- Sr4Mg2PdGe3 in Immm: r2SCAN volume 27.4 Å³ per atom
- B4SeS3 in P-3m1: r2SCAN volume 15.4 Å³ per atom
- LaPdCd2 in Cmcm: r2SCAN volume 23.2 Å³ per atom
- FeGaN2 in I-42d: r2SCAN volume 11.3 Å³ per atom